Simulation summary

Crystal; Case; Method; Remark; Energy of the Ru interstitial/interstitialcy relative to the lowest-energy Ru configuration there [eV]
Ru diffusion along the Cu(111)/Ti(0001) coincidence interface; commensurate 4:3 supercell, rotated 30°, with Ti strained -0.6%/-0.6%; PBEsol; "the same calculation in r2SCAN missed its lab check; an idealized interface; metastable, as the host can rebuild around the defect; the defect probably lies lower away from the interface"; 1.43